Calculated properties

crystal & case & theory & remark & lowest segregation energy, referenced to a substitutional site in bulk CoSi$_2$ (negative values favour segregation) [eV] \\
\hline
Si_Co at the Σ11 (113)[1$\bar{1}$0] symmetric tilt grain boundary in CaF2-type CoSi$_2$ & one antisite atom per 0.94 nm² & PBEsol & not checked against measurements; the antisite atom relaxes over 1 Å off that site & 0.02 \\